Calculated properties

We ran r²SCAN+SOC on an Au_Pd⁰ center in cubic intermetallic ScPdAuZn (space group F-43m) (simulation box of 32 atoms) and found that its density of states within about 0.4 eV of the Fermi level is 0.446 states/eV per atom.
When a Ge_Ga center (4-fold site) in orthorhombic intermetallic SrFeGa4 (space group Pmma) (1 out of 16) is calculated with HSE03, the density of states within about 0.4 eV of the Fermi level is 0.323 states/eV per atom, the spin polarisation near the Fermi level is -16.28 % and the largest spin moment on one atom is 2.580 μB.
We ran r²SCAN+D3(BJ) on monoclinic Zr3Hf2S7Se3 (space group Cm) and found that its formation energy is -1.79 eV per atom.
When a Ca_i⁰ center in orthorhombic NbCa5N4F2 (space group Amm2) (supercell size: 36 atoms, reference: pure elements) is calculated with LDA (remark: doubtful: it includes the strain energy of another functional's geometry), the formation energy is 0.99 eV.
When stannite-type HgCu2GeTe4 (1 0 0) (15.3 Å thin film) is calculated with LDA (remark: doubtful: it includes the strain energy of another functional's geometry), the surface energy is 0.65 J/m².
We ran r²SCAN+D3(BJ) on a V_S⁰ center (3-fold site) in trigonal Bi4As2S3 (space group P-3m1) (simulation box of 36 atoms) and found that its calculated widest gap near the Fermi level is 0.375 eV and its calculated gap between filled and empty levels is 0.208 eV.
When tetragonal intermetallic RhNi2Zn3 (space group P4/mmm) is calculated with HSE, the density of states within about 0.2 eV of the Fermi level is 0.246 states/eV per atom.
When rhombohedral intermetallic CaSn2Bi2 (10-11) (space group R-3m) (3.9 Å thin film) is calculated with SOGGA (remark: doubtful: it includes the strain energy of another functional's geometry), the surface energy is 0.64 J/m².
When a neutral C-on-Si antisite (site 1 of 6) in NbSi3C4 (space group Pm) (32-atom cell, from the pure elements) is calculated with HSE (remark: doubtful: it includes the strain energy of another functional's geometry), the formation energy is 5.06 eV.
We ran r²SCAN on rhombohedral sodium cadmium arsenide (Na4CdAs2) (space group R-3m) and found that its calculated widest gap near the Fermi level is 0.846 eV and its calculated gap between filled and empty levels is 0.846 eV.
When the (10-10) surface plane of hexagonal osmium boride (Os2B3) (space group P63/mmc) (7.6 Å thin film) is calculated with r²SCAN+SOC, the work function is 5.20 eV.
We ran HSE on a V_Au⁰ center in orthorhombic Au2KPSe4 (space group I222) (simulation box of 32 atoms) and found that its calculated widest gap near the Fermi level is 1.725 eV and its calculated gap between filled and empty levels is 0.000 eV.
When tetragonal Ga4Au4PdNi3Pt4 (space group I4mm) is calculated with HSE, the density of states within about 0.4 eV of the Fermi level is 0.246 states/eV per atom and the energy of mixing from PtPdAuGa and PtNiAuGa in the P4mm structure is 11.12 meV/atom.
We ran GW (G₀W₀@r²SCAN) on theta-Al2O3 and found that its calculated widest gap near the Fermi level is 7.673 eV and its calculated gap between filled and empty levels is 7.673 eV. Experiment gives Al2O3 (C2/m) a band gap of 7.4 eV (θ).
We ran r²SCAN+SOC on a Li_Ag center in orthorhombic intermetallic Ba2AgZn3 (space group Fmmm) (1 out of 4) (remark: doubtful: it includes the strain energy of another functional's geometry) and found that its substitution energy is 0.58 eV.
When a Rh_Pt⁰ center in hexagonal intermetallic Rh3Pt (space group P63/mmc) (simulation box of 24 atoms) is calculated with optB86b-vdW, the density of states within about 0.4 eV of the Fermi level is 1.808 states/eV per atom.